First-principles data

HSE run on oxygen vacancy near the SiO2/Si(110) interface, 0.2 Å into the amorphous SiO2 from interface 1, at a site bonded to 2 Si (remark: one site in one model; one charge is only metastable; not converged with the cell's size; this method missed its lab check) finished: E(+2/0) − E_V, with E_V of amorphous SiO2 = 2.68 eV, E_CBM(a-SiO2) − ε(+2/0) = 4.79 eV
HSE run on interstitial C near the interface of SiO2 on 4H-SiC(1-100), 3.9 Å into the 4H-SiC from interface 1, bonded to 1 C + 2 Si at charge +2, bonded to 1 C + 3 Si at charge -2 (remark: one site in one model; this method missed its lab check) finished: E(+1/0) − E_V, with E_V of amorphous SiO2 = 3.54 eV, E_CBM(a-SiO2) − ε(+1/0) = 3.93 eV, position of the 0/-1 charge transition level relative to the valence-band maximum of 4H-SiC = 2.50 eV, E_C − ε(0/-1) of 4H-SiC = 0.63 eV, E(0/-1) − E_V, with E_V of amorphous SiO2 = 4.66 eV, E_CBM(a-SiO2) − ε(0/-1) = 2.82 eV
HSE run on V_O defect in the interface region of a-SiO2 on a-InGaZnO4, 5.6 Å into the amorphous SiO2 from interface 1, at a site bonded to 2 Si (remark: one site in one model; one charge is only metastable; not converged with the cell's size; this method missed its lab check) finished: E(+1/0) − E_V, with E_V of amorphous SiO2 = 4.39 eV, E_CBM(a-SiO2) − ε(+1/0) = 3.08 eV
HSE run on interstitial-type O defect near the boundary of a SiO2 layer on Si3N4, 1.9 Å into the amorphous SiO2 from interface 1, bonded to 2 Si at charge +2, bonded to 2 Si at charge -2 (remark: one site in one model; includes a wider rearrangement of the stack; the defect moves or rebonds away from this site; not converged with the cell's size; this method missed its lab check) finished: E(+1/0) − E_V, with E_V of amorphous SiO2 = 3.24 eV, E_CBM(a-SiO2) − ε(+1/0) = 4.24 eV
HSE run on V_O near the interface of orthorhombic Hf0.5Zr0.5O2 with its (100) face on amorphous SiO2, 0.4 Å into the orthorhombic Hf0.5Zr0.5O2 from interface 2, at a site bonded to 1 Hf + 1 Zr (remark: one site in one model; a metastable level; this method missed its lab check) finished: E(+1/0) − E_V, with E_V of amorphous SiO2 = 4.97 eV, E_CBM(a-SiO2) − ε(+1/0) = 2.50 eV
HSE run on interstitial H near the interface of monoclinic HfO2(001) on amorphous SiO2, 1.6 Å into the amorphous SiO2 from interface 1, bonded to 1 O at charge +1, bonded to 1 Si at charge -1 (remark: one site in one model; a metastable level; includes a wider rearrangement of the stack; the H stays a proton, with its electrons on the stack's own atoms; this method missed its lab check) finished: E(0/-1) − E_V, with E_V of amorphous SiO2 = 3.72 eV, E_CBM(a-SiO2) − ε(0/-1) = 3.76 eV